1. amorphous InGaZnO4 (cooled at 270 K/ps), Zn atom (bonded to 4 O at 1.93 to 2.12 Å), defect-free, quenched sample 7: DFT-r2SCAN (remark: such values missed their lab check; a learned potential made the glass) ⁶⁷Zn quadrupole coupling C_Q (eQV_zz/h) 26.5 MHz, ηQ 0.60